transition-state theory on rev-vdW-DF2//r²SCAN+rVV10 gives tetraisopropoxohafnium adsorbed on a full inhibitor layer of acetic acid (bound by AcOH → C2H3O2* + ½ H2; 6.7 per nm²) on Cu(111) (clean surface) (1.48 nm² cell, gas at 10 Pa) (remark: not checked against measurements; with estimated vibrations) a log10(θ) at adsorption-desorption equilibrium for the intact molecule, 250 °C, reactions ignored of -10.4.
transition-state theory on rev-vdW-DF2//r²SCAN+rVV10 predicts that MoCl5 adsorbed on a full inhibitor layer of imidazole (bound by imidazole → C3H3N2* + ½ H2; 6.1 per nm²) on W(110) (clean surface) (1.48 nm² cell, gas at 10 Pa) (remark: not checked against measurements; each molecule is taken to wait as the bound ion; the adsorbed precursor is ionized, so this holds only at about one per cell; with estimated vibrations) has a log10(θ) at adsorption-desorption equilibrium for the intact molecule, 400 °C, reactions ignored of 0.0.